Simulation summary

According to r²SCAN, a C interstitial defect in beta-N₄Si₃ [No. 176] (charge +3, Cs symmetry, local vibrational mode: the highest of 3) has a fraction of the mode's kinetic energy localized on the defect's C atom of 0.65, a fractional contribution to the mode's kinetic energy from the larger contributor of 2 nitrogen atoms 1.44 Å from the defect's carbon of 0.12, a fraction of the mode's kinetic energy on an N atom 1.44 Å from the defect's C (smaller fraction of 2 such atoms) of 0.10, a fractional contribution to the kinetic energy of the mode from one nitrogen atom located 1.42 Å from the defect carbon of 0.04 and an angle between the c axis and the displacement of the defect C atom of 4 degrees.
At the r2SCAN-D4//ωB97X-D3(BJ) level, the gas-phase abstraction Co(acac)2 + H → Co(CH3C(O)CHC(CH2)O)(acac) + H2 (acac: acetylacetonate) (remark: the same calculation in ωB97M-V missed its lab check on activation energies) shows an activation enthalpy at 298 K (from separated reactants, quintet path) of -4.3 kJ/mol.
At the r2SCAN+rVV10 level, a freestanding MoS₂ monolayer with adsorbed SiH₂Cl₂ (0.72 intact molecules per nm²) shows a deformation energy of the substrate of 0.00 eV, an adsorbate distortion energy of 0.00 eV, an adsorbate-surface interaction energy E_int at the adsorbed geometry of -0.32 eV, a ΔEc,nl on adsorption (nonlocal dispersion term) of -0.24 eV, a ΔZPVE upon adsorption of 0.01 eV and a highest harmonic ν̃ of the adsorbate of 2274 cm-1.
At the r²SCAN level, a free-standing 1.91 nm thick (111) film of Au [Fm-3m] (8 atomic layers, 300 K, current along [10-1], by projection on atomic spheres) shows a relative contribution of atomic layer 1 from the top to the ballistic conductance of 13.3 %, a relative contribution of atomic layer 2 from the top to the ballistic conductance of 12.1 %, a relative contribution of atomic layer 3 from the top to the ballistic conductance of 12.3 % and a relative contribution of atomic layer 4 from the top to the ballistic conductance of 12.3 %.